DFT results

Within r²SCAN+rVV10, Pb2ZnO2Br2 [C2/m] is found to have an electron band mass of 0.41 m0.
Within LAK, PbAl2HfSe6 [R-3] (remark: doubtful) is found to have an electron band mass of 0.69 m0.
rhombohedral Rb3K2AgBi2 [#166] was studied in r²SCAN+SOC (remark: doubtful: the gap is so narrow that the bands may be inverted), where its electron band mass equals 0.13 m0.
Li2ZnSnSe2Te2 [C2] was studied in HSE06, where its electron band mass equals 0.19 m0.
Within r2SCAN, trigonal GaAl5NAs5 [#156] is found to have an electron band mass of 0.12 m0.
hexagonal RbCdP [#187] was studied in PBEsol+D3(BJ), where its electron band mass equals 0.06 m0.
Within MN15-L, orthorhombic Ga4AlSb5 [#44] is found to have an electron band mass of 0.14 m0.
Within r2SCAN, cubic TiMnIrSn [#216] is found to have an electron band mass of 0.68 m0.
Within HSE06, tetragonal LiFeI4 [#82] (remark: doubtful) is found to have an electron band mass of 6.39 m0.
rhombohedral PbB2ZrO6 [#148] was studied in PBEsol (remark: doubtful), where its electron band mass equals 0.78 m0.
Ba3As6N8O6 [P-3] was studied in MGGAC, where its electron band mass equals 0.43 m0.
Within TASK, rhombohedral Ba2AuAs [#166] is found to have an electron band mass of 0.40 m0.
Within r2SCAN, Al8NP7 [P-4m2] is found to have an electron band mass of 0.30 m0.
Within HSE06, kesterite Li2CuPS4 (remark: doubtful) is found to have an electron band mass of 1.17 m0.
Within r²SCAN+D3(BJ), rhombohedral SnHg2Zn2Te5 [#160] (remark: doubtful) is found to have an electron band mass of 0.65 m0.
tetragonal Mg2GeSiN4 [#82] was studied in PBEsol+U, where its electron band mass equals 0.36 m0.